When Ni₅Si₂ in Cccm is calculated with PBEsol (remark: doubtful: it relaxed to a cell whose proportions differ from the given one's by over 8%), the near-Fermi-level density of states (DOS, window half-width ≈ 0.4 eV) is 0.609 states/eV per atom.
When a neutral Fe-on-La antisite in La₂FeZnO₆ in R3̄ (cell size N_atoms = 40) is calculated with r2SCAN (remark: doubtful: the cells may differ in a second way, such as a distortion that only some of them made, so their differences needn't come from the stated change), the near-Fermi-level density of states (DOS, window half-width ≈ 0.4 eV) is 0.117 states/eV per atom and the DOS spin polarization near EF is 87.01 %.
We ran PBEsol on Zn replacing Cd in YbCdGe in P31m (on 1 of 9 sublattice sites) (remark: doubtful: two programs disagree under PBEsol) and found that its near-Fermi-level density of states (DOS, window half-width ≈ 0.4 eV) is 3.247 states/eV per atom.
We ran r2SCAN on a neutral vacant Rh site in RhCu₅ in R32 (cell size N_atoms = 24) and found that its near-Fermi-level density of states (DOS, window half-width ≈ 0.4 eV) is 0.440 states/eV per atom.
When Mn replacing Mo in VMoO₅ (vanadyl molybdate) in P4/n (on 1 of 4 sublattice sites) is calculated with PBEsol, the near-Fermi-level density of states (DOS, window half-width ≈ 0.4 eV) is 0.151 states/eV per atom, the DOS spin polarization near EF is -16.75 %, the total magnetization of the cell is 3.001 μ_B and the maximum spin magnetic moment on a single atom is 2.390 μ_B.
When YPtGa₂Al₄ in P4/mmm is calculated with PBEsol, the near-Fermi-level density of states (DOS, window half-width ≈ 0.4 eV) is 0.238 states/eV per atom.
When Mn substituting for Ni (site 2 of 5) in Ni12Sn3Sb in P4/mmm (4.17% Mn) is calculated with r2SCAN, the near-Fermi-level density of states (DOS, window half-width ≈ 0.4 eV) is 0.670 states/eV per atom, the DOS spin polarization near EF is -4.93 %, the total magnetization of the cell is 2.964 μ_B and the maximum spin magnetic moment on a single atom is 3.418 μ_B.
When a neutral Mg-on-Hf antisite in MgHf₂Pd₉ in P4/mmm (cell size N_atoms = 24) is calculated with HSE06, the near-Fermi-level density of states (DOS, window half-width ≈ 0.4 eV) is 0.453 states/eV per atom.
When In replacing Mo (site 2 of 2) in ZrMo₂ReS₈ in Pmm2 (on 1 of 4 sublattice sites) is calculated with r2SCAN, the near-Fermi-level density of states (DOS, window half-width ≈ 0.4 eV) is 0.397 states/eV per atom.
When Nb2PtSi2 in P4/mbm is calculated with LDA, the near-Fermi-level density of states (DOS, window half-width ≈ 0.4 eV) is 0.562 states/eV per atom.
We ran SOGGA on Ta replacing Ge in Ti₅Ge₃ in P6₃/mcm (on 1 of 12 sublattice sites) and found that its near-Fermi-level density of states (DOS, window half-width ≈ 0.4 eV) is 0.851 states/eV per atom.
We ran LDA on a neutral vacant Nb site in NbFeB₄ in P6/mmm (cell size N_atoms = 24) and found that its near-Fermi-level density of states (DOS, window half-width ≈ 0.4 eV) is 0.555 states/eV per atom.
We ran HSE06 on a neutral vacant Ta site (11-fold site) in TaRuB in Pmma (cell size N_atoms = 36) and found that its near-Fermi-level density of states (DOS, window half-width ≈ 0.4 eV) is 0.217 states/eV per atom.
When AuSb in Pnma is calculated with r2SCAN-L, the near-Fermi-level density of states (DOS, window half-width ≈ 0.4 eV) is 0.390 states/eV per atom.
When a neutral vacant Si site (6-fold site) in Co₆ZrSi₄ in P6̄m2 (cell size N_atoms = 33) is calculated with BLYP, the near-Fermi-level density of states (DOS, window half-width ≈ 0.4 eV) is 0.765 states/eV per atom, the DOS spin polarization near EF is -8.72 %, the total magnetization of the cell is 2.489 μ_B and the maximum spin magnetic moment on a single atom is 0.452 μ_B.
We ran r2SCAN on neutral C in an interstitial position in MnCo₅Al₄ in P4/mmm (cell size N_atoms = 40) (remark: doubtful) and found that its near-Fermi-level density of states (DOS, window half-width ≈ 0.4 eV) is 0.324 states/eV per atom, its DOS spin polarization near EF is 32.63 %, its total magnetization of the cell is 20.14 μ_B and its maximum spin magnetic moment on a single atom is 3.461 μ_B.
When a neutral Cr vacancy in V4CrFe3 in P4/mmm (32-atom cell) is calculated with vdW-DF2, the near-Fermi-level density of states (DOS, window half-width ≈ 0.4 eV) is 1.274 states/eV per atom, the DOS spin polarization near EF is 32.18 % and the maximum spin magnetic moment on a single atom is 1.240 μ_B.
We ran r2SCAN+SOC on Sr₃La₃Si₄ in C2 and found that its near-Fermi-level density of states (DOS, window half-width ≈ 0.4 eV) is 0.593 states/eV per atom.
We ran AM05 on Ca substituting for La in LaYAuSi3 in Fmmm (1 in 4) and found that its near-Fermi-level density of states (DOS, window half-width ≈ 0.4 eV) is 0.360 states/eV per atom.
When Zr₃Mo₃N₄ in R32 is calculated with OFR2, the near-Fermi-level density of states (DOS, window half-width ≈ 0.4 eV) is 0.503 states/eV per atom.
When Ti₄TaN₄ in I4/m is calculated with HSE12s, the near-Fermi-level density of states (DOS, window half-width ≈ 0.4 eV) is 0.305 states/eV per atom.
We ran v2-sregTM on V substituting for Mn in MnCoGe in P63/mmc (25% V) (remark: doubtful) and found that its near-Fermi-level density of states (DOS, window half-width ≈ 0.4 eV) is 0.783 states/eV per atom, its DOS spin polarization near EF is -19.11 %, its total magnetization of the cell is 8.428 μ_B and its maximum spin magnetic moment on a single atom is 2.855 μ_B.
When a neutral vacant As site in AsP₃ in R3m (cell size N_atoms = 64) is calculated with rVV10, the near-Fermi-level density of states (DOS, window half-width ≈ 0.4 eV) is 0.203 states/eV per atom.
We ran TM on InAl₃N₂P₂ in P3m1 and found that its near-Fermi-level density of states (DOS, window half-width ≈ 0.4 eV) is 0.123 states/eV per atom.
When Ir replacing Al in purple plague (AuAl₂) (on 1 of 16 sublattice sites) is calculated with LDA, the near-Fermi-level density of states (DOS, window half-width ≈ 0.4 eV) is 0.350 states/eV per atom.
When a neutral vacant Se site (site 3 of 9) in Sn₂Pt₃SSe₉ in P3m1 (cell size N_atoms = 45) is calculated with rVV10, the near-Fermi-level density of states (DOS, window half-width ≈ 0.4 eV) is 0.270 states/eV per atom.
We ran r2SCAN+rVV10 on Sn replacing Ta (site 1 of 2) in TiTaC in R3m (on 1 of 8 sublattice sites) and found that its near-Fermi-level density of states (DOS, window half-width ≈ 0.4 eV) is 0.594 states/eV per atom.
When Zn replacing Co in Co₂Pd₅Ni₄ in P2/m (on 1 of 6 sublattice sites) is calculated with N12, the near-Fermi-level density of states (DOS, window half-width ≈ 0.4 eV) is 1.342 states/eV per atom, the DOS spin polarization near EF is -47.63 %, the total magnetization of the cell is 18.38 μ_B and the maximum spin magnetic moment on a single atom is 1.770 μ_B.
When I replacing Se in Cu₃SbSe₄ in P4̄3m (on 1 of 16 sublattice sites) is calculated with r2SCAN, the near-Fermi-level density of states (DOS, window half-width ≈ 0.4 eV) is 0.417 states/eV per atom.
We ran GAM on Al substituting for As in Ba4AsSe2 in Cmcm (25% Al) and found that its near-Fermi-level density of states (DOS, window half-width ≈ 0.4 eV) is 0.535 states/eV per atom.
We ran r2SCAN+SOC on Ag3Pd3InSb in Imm2 and found that its near-Fermi-level density of states (DOS, window half-width ≈ 0.4 eV) is 0.368 states/eV per atom.
We ran HSE06 on C replacing O in Ba₂ScIrO₆ in Fm3̄m (on 1 of 18 sublattice sites) and found that its near-Fermi-level density of states (DOS, window half-width ≈ 0.4 eV) is 0.022 states/eV per atom, its DOS spin polarization near EF is -83.41 %, its total magnetization of the cell is 4 μ_B and its maximum spin magnetic moment on a single atom is 1.000 μ_B.